DFT results

A surface O atom (bonded to H and 2 Hf, and to Al of the adsorbate; 0.1 Å above the adsorbate-free surface's top heavy atom; one of 2 alike) beside reacted AlCl3 (split into AlCl2 (on Hf and O) and Cl (on Hf)) on hydroxylated (001) surface of monoclinic HfO<sub>2</sub> with 7.6 bridging OH groups per nm² (adsorption density 0.95 nm⁻²) was studied in HSE06 ΔSCF on r2SCAN+rVV10 geometries (remark: its lab check passed, but had no case like this; other products may be lower), where its O 1s binding energy (referenced to the vacuum level of the adsorbate-free surface, calibrated to one measured line) equals 537.46 eV and its O 1s binding energy shift relative to the substrate peak equals 2.14 eV. Within HSE06 ΔSCF on r2SCAN+rVV10 geometries, a surface O atom (bonded to 2 Si, and to S of the adsorbate; 2.7 Å below the adsorbate-free surface's top heavy atom) beside adsorbed atomic S on α-cristobalite SiO2(101) with 2.4 OSiMe3 and 2.4 OH per nm² (coverage 0.61 per nm²) (remark: its lab check passed, but had no case like this; one of several forms of this termination; at best metastable, as a reacted form is lower) is found to have an O 1s binding energy (referenced to the vacuum level of the adsorbate-free surface, calibrated to one measured line) of 538.76 eV and an O 1s binding energy shift relative to the substrate peak of 1.54 eV.